Cr2FeCo3Ga2C2 in Fmmm was studied in DFT-PBEsol, where its bulk modulus B equals 210 GPa.
Within PET-OMat-S (machine-learned potential), ZrNiGe half-Heusler is found to have a bulk modulus B of 139 GPa.